Simulation summary

When CH₃CH(ads) → CH₃(ads) + CH(ads) on η2-phase CuAl(001), Al/Cu-terminated, Miller indices referred to axes b < c < a is calculated with harmonic transition-state theory on optB88-vdW//rev-vdW-DF2 (remark: the same calculation in rev-vdW-DF2 missed its lab check on barriers), the log10 k_fwd (s⁻¹) at 200 °C is -9.1, the log10 k_fwd (s⁻¹) at 300 °C is -5.2, the log10 k_fwd (s⁻¹) at 400 °C is -2.4 and the log10 of the reverse rate coefficient in s⁻¹ per surface site at 300 °C, for unit coverages of the reacting species is -6.8.
When a defect pair of a vacancy on the Al sublattice and an O interstitial in Al₃Ta in I4/mmm (vacancy on the 4d Al site of the D0₂₂ structure) is calculated with GGA-PBEsol (remark: not checked against measurements), the formation energy relative to the most stable O site in the extreme Al-rich limit, where a native defect has zero formation energy is 3.40 eV, the formation energy relative to the most stable O site in the extreme Ta-rich limit, where a native defect has zero formation energy is 0.76 eV and the formation energy above that of the most favorable O site, for chemical potentials at the middle of their allowed range is 1.90 eV.
We ran r²SCAN on O on N's site with added H near the interface of pseudomorphic Al0.25Ga0.75N on GaN(0001) (4.2 Å into the GaN from interface 1, the Ga face, (0001), of GaN against Al0.25Ga0.75N) (remark: one site in one model; the passivant doesn't stay bonded at the defect; not checked against measurements) and found that its Eb vs. free H atom (EF = EV of GaN, positive when bound) is 2.08 eV, its H binding energy relative to the gas-phase atom (positive when bound, EF midway between the VBM and CBM of GaN) is 0.90 eV and its energy released on binding a free H atom with the Fermi level at the bottom of the GaN conduction band is 0.98 eV.
When the reaction HfH* + F* + H2(g) → HfH2* + HF(g) at a top Hf atom (originally bonded to 6 F) on amorphous HfOF2 (1.39 nm² cell) is calculated with rev-vdW-DF2//r2SCAN+rVV10 (remark: not checked against measurements; one site of one small amorphous model), the ligand uptake energy (negative = exothermic) is 1.98 eV.
We ran LAK on r2SCAN geometries on an O atom (bonded to 1 In and 3 Zn at 1.93 to 2.14 Å) in amorphous In-Zn oxide (In:Zn = 1:2) (defect-free, quenched sample 6) (remark: such values missed their lab check; a learned potential made the glass) and found that its oxygen-17 quadrupolar coupling C_Q is 2.16 MHz.
We ran HSE06-D3(BJ)//r2SCAN+rVV10 on the ligand transfer F* + SiF2Cl2 → Cl* + SiF3Cl, which hands Cl to a top Zn atom (originally bonded to 4 F and 1 O) on fluorinated ZnO(101̄0) in the wurtzite structure, 11.9×10¹⁴ F/cm² (1.34 nm² slab cell) (remark: r2SCAN+rVV10 missed its lab check on barriers; the surface is metastable, as it has a lower form) and found that its energy barrier from the adsorbed state is 0.43 eV, its TS energy relative to separated reactants is -0.04 eV, its reverse activation barrier relative to the adsorbed products is 1.50 eV and its overall barrier including desorption (largest rise from any state to a later one) is 0.43 eV.
We ran r2SCAN-D4/SMD//B3LYP-D4 on the hydrolysis of the Si–F bond of Si(OH)₃-F in water (alt. to lowest path found, associative mechanism, pure H₂O, 2 additional explicit H₂O) (remark: this method missed its lab check) and found that its Δ‡G at 25 °C (greatest increase from the reactants or any preceding local minimum) is 74.4 kJ/mol.
When an O atom (bonded to 1 In, 1 Ga and 2 Zn; 3.55 Å from the defect) at interstitial H (charge +1; as a hydroxyl; nearest metals Zn at 2.5 Å, Ga at 2.5 Å, Zn at 2.5 Å, In at 2.7 Å and In at 2.7 Å) in a-In–Ga–Zn–O with cation ratio In:Ga:Zn = 2:1:2 is calculated with LAK on r2SCAN geometries (remark: such values missed their lab check; a learned potential made the glass; includes a lasting rearrangement of the glass), the oxygen-17 quadrupolar coupling C_Q is 2.22 MHz.
When Sc on Y's site in cubic Y2O3 in Ia-3 (in its lowest form at each charge) is calculated with HSE (remark: the supercell may bias an open shell's anisotropy; it may have changed its form; not checked against measurements), the (+1/0) transition level above the valence band maximum under +2% biaxial (001) in-plane strain, for the lowest-energy orientation is 0.382 eV.
When gaseous W(tBu)F5 (name: (tert-butyl)pentafluorotungsten) is calculated with G0W0@ωB97X-D3(BJ)//ωB97X-D3(BJ) (remark: not checked against measurements), the binding energy of the occupied level numbered 13 from the HOMO, degenerate sets counted once is 16.9 eV, the binding energy of the occupied level numbered 14 from the HOMO, degenerate sets counted once is 17.3 eV, the binding energy of the occupied level numbered 15 from the HOMO, degenerate sets counted once is 17.9 eV, the binding energy of the occupied level numbered 16 from the HOMO, degenerate sets counted once is 18.3 eV, the binding energy of the occupied level numbered 17 from the HOMO, degenerate sets counted once is 18.9 eV and the binding energy of the occupied level numbered 18 from the HOMO, degenerate sets counted once is 22.9 eV.
We ran r²SCAN on a defect pair of a Cu interstitial and Sr on the Hf site in monoclinic HfO₂ (lowest-energy structure taken separately for each charge) (remark: not checked against measurements) and found that its relaxation volume ΔV_rel of the 0 charge state is 21.1 Å3.
We ran r2SCAN+rVV10 on the band of the in-plane vibration of H bonded to three Mo (mixed with the up-and-down vibration of H bonded to three Mo; the higher in wavenumber of 2 such; one mode per cell) at the reacting site after the step SiHMe3 → SiMe3* + H* on bare Mo(110) (1.1 nm² cell) (remark: such values missed their lab check in r2SCAN+rVV10; the product may have lower forms) and found that its harm. freq. is 835 cm^-1 and its ν̃_harm with H replaced by ²H is 591 cm^-1.